First-principles data

monoclinic MnNi₃Ga [C2/c, monoclinic] was studied in DFT-r2SCAN, where its energy of the cheapest swap of two unlike atoms equals 0.20 eV.
rhombohedral Y₄AgSe₃ [R3̄m, rhombohedral] (elements: metals) was studied in r2SCAN+rVV10 (remark: another defect is cheaper), where its energy of the cheapest swap of two unlike atoms equals 3.98 eV.
Within r2SCAN+rVV10, Y2HgTe [Cmcm] is found to have an energy of the cheapest swap of two unlike atoms of 0.89 eV.
Within DFT-r2SCAN, orthorhombic ZrNiCd [Cmcm, orthorhombic] is found to have an energy of the cheapest swap of two unlike atoms of 1.75 eV.